Calculated properties

YNiGeSi in Cmcm, (001) surface plane, t_film = 8.0 Å; PET-OMat-S (machine-learned potential); surface energy 1.20 J/m2
Zr3C2O in C2/m, (010) surface plane, t_film = 4.9 Å; r²SCAN; surface energy 2.50 J/m2
Zr2IrP in P21/m, (001) surface plane, t_film = 14.1 Å; HSE06 (remark: doubtful: it includes the strain energy of another functional's geometry); surface energy 1.87 J/m2
Mg3Y3Ir2Au in P-62m, (10-10) surface plane, t_film = 12.7 Å; optB88-vdW (remark: doubtful: it includes the strain energy of another functional's geometry); surface energy 1.28 J/m2